{"formula": "orthorhombic CdPbAsSb", "sg": "I2_12_12_1", "xc": "PET-OMat-S (machine-learned potential)", "volume [Å³/atom]": 34}